Calculated properties

Q: What does PBEsol on HSE06 geometries give for Al on the Y site in C-type yttrium oxide (charge +1, spin 1/2, on the Y site with 6 O at a mean 2.28 Å, about C1 symmetry, nucleus: O with 1 Al at 1.88 Å and 3 Y at 2.40 to 2.54 Å, 2.96 Å from the atom with the most spin)?
A: The isotropic ¹⁷O hyperfine coupling a is -1.85 MHz, the axial ¹⁷O hyperfine coupling b (A∥ = a + 2b) is -9.31 MHz, the quadrupole coupling eQVzz/h of ¹⁷O is -2.05 MHz and the net spin on the atom (in its Voronoi cell) is 0.060 electrons.

Task: estimate the DD-PBE0 on HSE06 geometries result for a F–W defect pair (F_O–W_Hf) in HZO (Pc) (polar orthorhombic phase, Hf and Zr in alternate (001) planes, charge +1, spin 1, on the O site with 2 Hf and 1 Zr at a mean 2.11 Å, about C1 symmetry, nucleus: O with 1 W at 2.07 Å, 2 Zr at 2.15 to 2.28 Å and 1 Hf at 2.23 Å, 2.07 Å from the atom with the most spin).
Answer: isotropic ¹⁷O hyperfine coupling a 1.15 MHz, axial ¹⁷O hyperfine coupling b (A∥ = a + 2b) 2.13 MHz and net spin on the atom (in its Voronoi cell) 0.066 electrons

Task: estimate the HSE result for Al on Si's site next to S on O's site in alpha-quartz SiO2 (P3221) (charge 0, spin 1/2, about C1 symmetry, nucleus: O with 1 Si at 1.59 Å and 1 Al at 1.69 Å, 3.01 Å from the atom with the most spin).
Answer: isotropic ¹⁷O hyperfine coupling a -1.01 MHz, axial ¹⁷O hyperfine coupling b (A∥ = a + 2b) -3.09 MHz, quadrupole coupling eQVzz/h of ¹⁷O -3.87 MHz, field-gradient asymmetry η 0.22, net spin on the atom (in its Voronoi cell) 0.017 electrons and net p spin on the atom (in its PAW sphere) 0.014 electrons

Task: estimate the r²SCAN on HSE06 geometries result for a Sc–vacancy defect pair (Sc_Zr–v_O) in monoclinic zirconia (P21/c) (charge 0, spin 1/2, on the O site with 3 Zr at a mean 2.09 Å, about C1 symmetry, nucleus: O with 2 Zr at 2.03 to 2.06 Å and 1 Sc at 2.13 Å, 3.62 Å from the atom with the most spin) (remark: in a test radical the isotropic part was over 25% off the all-electron value).
Answer: isotropic ¹⁷O hyperfine coupling a -10.3 MHz and axial ¹⁷O hyperfine coupling b (A∥ = a + 2b) -2.51 MHz

Q: What does PBEsol on HSE06 geometries give for Ni on the Ti site in anatase titanium dioxide (I41/amd) (charge +1, spin 1/2, about Cs symmetry, nucleus: O with 3 Ti at 1.92 to 2.00 Å, 2.74 Å from the atom with the most spin, mean of 2 alike) (remark: a lower, rearranged state exists)?
A: The isotropic ¹⁷O hyperfine coupling a is -5.57 MHz, the axial ¹⁷O hyperfine coupling b (A∥ = a + 2b) is -8.26 MHz, the quadrupole coupling eQVzz/h of ¹⁷O is -1.04 MHz and the net spin on the atom (in its Voronoi cell) is 0.052 electrons.

Q: What does HSE give for vanadium on the Hf site in hafnium silicate (I41/amd) (charge -2, spin 3/2, about C2v symmetry, nucleus: O with 1 Si at 1.59 Å and 1 Hf at 2.00 Å, 2.74 Å from the atom with the most spin, mean of 2 alike)?
A: The isotropic ¹⁷O hyperfine coupling a is -5.75 MHz, the axial ¹⁷O hyperfine coupling b (A∥ = a + 2b) is -0.95 MHz, the quadrupole coupling eQVzz/h of ¹⁷O is -3.71 MHz, the field-gradient asymmetry η is 0.24, the net spin on the atom (in its Voronoi cell) is 0.021 electrons and the net s spin on the atom (in its PAW sphere) is 0.002 electrons.

Q: What does r²SCAN on HSE06 geometries give for Ti on Mg's site next to a vacancy of Mg in MgO (Fm-3m) (charge +2, spin 1, about C2v symmetry, nucleus: O with 6 Mg at 2.08 to 2.14 Å, 2.94 Å from the atom with the most spin, mean of 2 alike) (remark: HSE06, which gave the structure, may spread the hole too far; in a test radical the isotropic part was over 25% off the all-electron value)?
A: The isotropic ¹⁷O hyperfine coupling a is -2.27 MHz and the axial ¹⁷O hyperfine coupling b (A∥ = a + 2b) is -3.48 MHz.

Task: estimate the PBEsol on HSE06 geometries result for Te on O's site in wurtzite ZnO (P63mc) (charge +1, spin 1/2, about C1 symmetry, nucleus: O with 4 Zn at 1.95 to 2.01 Å, 3.18 Å from the atom with the most spin).
Answer: isotropic ¹⁷O hyperfine coupling a -19.1 MHz, axial ¹⁷O hyperfine coupling b (A∥ = a + 2b) -14.0 MHz, quadrupole coupling eQVzz/h of ¹⁷O -1.24 MHz and net spin on the atom (in its Voronoi cell) 0.091 electrons

Task: estimate the PBEsol on HSE06 geometries result for a C–Zr defect pair (C_O–Zr_Hf) in polar orthorhombic hafnium oxide (Pca21) (charge +1, spin 1/2, on the O site with 4 Hf at a mean 2.18 Å, about C1 symmetry, nucleus: O with 2 Hf at 2.03 to 2.08 Å and 1 Zr at 2.24 Å, 2.56 Å from the atom with the most spin) (remark: the electron may be partly the host's own).
Answer: isotropic ¹⁷O hyperfine coupling a -16.1 MHz, axial ¹⁷O hyperfine coupling b (A∥ = a + 2b) -6.66 MHz, quadrupole coupling eQVzz/h of ¹⁷O 1.62 MHz and net spin on the atom (in its Voronoi cell) 0.046 electrons

Q: What does r²SCAN on HSE06 geometries give for a Be–Li defect pair (Be_Ga–Li_Ga) in monoclinic gallium oxide (charge 0, spin 1/2, on the Ga site with 4 O at a mean 1.84 Å and the Ga site with 4 O at a mean 1.84 Å, about C1 symmetry, nucleus: O with 2 Ga at 1.87 to 1.96 Å and 1 Li at 1.93 Å, with the most spin) (remark: in a test radical the isotropic part was over 25% off the all-electron value)?
A: The isotropic ¹⁷O hyperfine coupling a is -103 MHz and the axial ¹⁷O hyperfine coupling b (A∥ = a + 2b) is -94.8 MHz.

Task: estimate the HSE result for C on O's site next to Zn on Al's site in alpha-Al2O3 (R-3c) (charge +2, spin 1/2, about C1 symmetry, nucleus: O with 4 Al at 1.84 to 1.97 Å, 2.62 Å from the atom with the most spin).
Answer: isotropic ¹⁷O hyperfine coupling a -10.9 MHz, axial ¹⁷O hyperfine coupling b (A∥ = a + 2b) -4.79 MHz, quadrupole coupling eQVzz/h of ¹⁷O 2.22 MHz, field-gradient asymmetry η 0.71, net spin on the atom (in its Voronoi cell) 0.027 electrons and net s spin on the atom (in its PAW sphere) 0.001 electrons

Q: What does r²SCAN on HSE06 geometries give for an As–vacancy defect pair (As_Ge–v_Ge) in tetragonal germanium dioxide (charge -2, spin 1/2, about C1 symmetry, nucleus: O with 2 Ge at 1.77 Å, 2.79 Å from the atom with the most spin) (remark: in a test radical the isotropic part was over 25% off the all-electron value)?
A: The isotropic ¹⁷O hyperfine coupling a is -10.4 MHz and the axial ¹⁷O hyperfine coupling b (A∥ = a + 2b) is -6.10 MHz.

Task: estimate the HSE result for Ru on the Ti site in antiferrodistortive strontium titanate (charge 0, spin 1, about C1 symmetry, nucleus: O with 1 Ru at 1.90 Å, 1 Ti at 2.07 Å and 3 Sr at 2.65 to 2.77 Å, 1.9 Å from the atom with the most spin) (remark: some of the distortion may be the host's own).
Answer: isotropic ¹⁷O hyperfine coupling a -6.57 MHz, axial ¹⁷O hyperfine coupling b (A∥ = a + 2b) 8.20 MHz, quadrupole coupling eQVzz/h of ¹⁷O -3.56 MHz, field-gradient asymmetry η 0.03, net spin on the atom (in its Voronoi cell) 0.196 electrons and net s spin on the atom (in its PAW sphere) 0.003 electrons